Simulation summary

baddeleyite (ZrO2), Sr–Nb defect pair (SrZr–NbZr), minimum-energy configuration at every charge state; HSE06 (remark: the pair may not be bound; the supercell may bias an open shell's anisotropy; it may have changed its form; not checked against measurements); (-2/-3) charge transition level above the VBM at -2% biaxial strain in the (001) plane: 5.097 eV